First-principles data

According to r2SCAN on r2SCAN+rVV10 geometries, reacted N2O (turned into CH3N2O (with CH3 from the slab, on Si)) on (101) face of alpha-cristobalite (SiO2) bearing 4.9 silicon-bonded CH3 groups per square nanometer (coverage 0.61 per nm²) (remark: other products may be lower) has a shift of the vacuum level by the adsorbate (relative to the adsorbate-free surface) of -0.10 eV.

At the r2SCAN on r2SCAN+rVV10 geometries level, intact adsorbed Ta(NMe2)5 on hydroxylated monoclinic HfO2(-111), with 2.3 terminal OH and 2.3 bridging OH per nm² (coverage 0.76 per nm²) (remark: at best metastable, as a reacted form is lower) shows a shift of the vacuum level by the adsorbate (relative to the adsorbate-free surface) of -0.37 eV.